r2SCAN, from the optical spectrum gives Pd₇Te₃ (C2/m) a free-carrier plasma energy of 3.85 eV.
r2SCAN+rVV10, from the optical spectrum predicts that Ca₂InS₃ (P3̄m1) has a free-carrier plasma energy of 0.95 eV.
r2SCAN, from the optical spectrum predicts that Mo4O7F (P1) (wavelength: 555, thickness: 200) has a free-carrier plasma energy of 1.59 eV.
r2SCAN, from the optical spectrum predicts that Mg₃Cd₅SbN (P4mm) (wavelength: 800, thickness: 10) has a free-carrier plasma energy of 4.56 eV.
r2SCAN, from the optical spectrum predicts that Sm₂RhAg (Fm3̄m) has a free-carrier plasma energy of 5.29 eV.
r2SCAN+rVV10, from the optical spectrum gives Ba₃LaZr₂Ti₂N₈ (Cm) a free-carrier plasma energy of 2.21 eV.
r2SCAN, from the optical spectrum predicts that In2Ga3O7 (R-3m) has a free-carrier plasma energy of 2.98 eV.
r2SCAN, from the optical spectrum predicts that SrCaNi2H6 (Fm-3m) has a free-carrier plasma energy of 5.04 eV.
r2SCAN, from the optical spectrum gives Ti₂O₂N (C2/c) a free-carrier plasma energy of 3.18 eV.
r2SCAN, from the optical spectrum predicts that K₂GeH₂ (P1̄) (wavelength: 555, thickness: 200) has a free-carrier plasma energy of 2.09 eV.
r2SCAN, from the optical spectrum gives La₂NiCu₃Si₄ (P4̄m2) a free-carrier plasma energy of 4.87 eV.
r2SCAN+rVV10, from the optical spectrum predicts that ordered K₀.₅Li₀.₅BaAgPoTe₂ (Pmmn) has a free-carrier plasma energy of 2.97 eV.
r2SCAN, from the optical spectrum predicts that ZnAl (I4₁md) has a free-carrier plasma energy of 8.59 eV.
r2SCAN, from the optical spectrum predicts that LiTa₈Mo₄N₁₆ (P4/mmm) (wavelength: 633, thickness: 10) has a free-carrier plasma energy of 6.37 eV.
r2SCAN, from the optical spectrum gives OsO2 (P42/mnm) a free-carrier plasma energy of 3.34 eV.
r2SCAN+rVV10, from the optical spectrum predicts that BiTe (R3m) has a free-carrier plasma energy of 1.78 eV.